Simulation summary

According to DFT-HSE06, a silicon vacancy (V_Si) in the vicinity of the Si(001)-Si4O5N2 interface (7.7 Å into the Si from interface 1, Si coordination 4) (remark: one site in one model; this method missed its lab check; includes rebonding) has an E − Ev of Si for the vertical -1 → -2 transition of 1.20 eV, a Franck-Condon relaxation energy in charge state -2 after the vertical transition from -1 of 0.16 eV, an E − Ev of Si for the vertical -2 → -1 transition of 0.77 eV, a Franck-Condon relaxation energy in charge state -1 after the vertical transition from -2 of 0.27 eV and a ΔQ (-1/-2) of 4.4 amu^½ Å. According to DFT-HSE06, H interstitial near the Si3N4–Si(111) interface (5.8 Å from interface 1 into the Si, q = +1: bonded to 2 Si, q = -1: bonded to 1 Si) (remark: one site in one model; a metastable level; this method missed its lab check) has an E − Ev of Si for the vertical 0 → +1 transition of 0.82 eV, a Franck-Condon relaxation energy in charge state +1 after the vertical transition from 0 of 0.09 eV and a ΔQ (+1/0) of 1.0 amu^½ Å. At the DFT-HSE06 level, near-interface O vacancy in HfSiO4/Si(001) (within the amorphous HfSiO4 layer, 4.0 Å from its boundary with the upper (001) face of Si (interface 1), 2 Hf and 1 Si in the site's first coordination shell) (remark: one site in one model; includes a wider rearrangement of the stack; a nearby site is lower; a lower state of another sort isn't counted; the defect moves or rebonds away from this site; not converged with the cell's size; a lower structure may be missing; this method missed its lab check; includes rebonding) shows an E − Ev of Si for the vertical +1 → +2 transition of 0.03 eV, a Franck-Condon relaxation energy in charge state +2 after the vertical transition from +1 of 0.57 eV and a ΔQ (+2/+1) of 27.0 amu^½ Å. At the DFT-HSE06 level, near-interface N vacancy in Si2N2O/Si(001) (4.3 Å deep in the a-Si2N2O layer measured from interface 1, bonded to 3 Si) (remark: one site in one model; this method missed its lab check; includes rebonding) shows an E − Ev of Si for the vertical -1 → 0 transition of 0.10 eV, a Franck-Condon relaxation energy in charge state 0 after the vertical transition from -1 of 0.94 eV and a ΔQ (0/-1) of 2.8 amu^½ Å.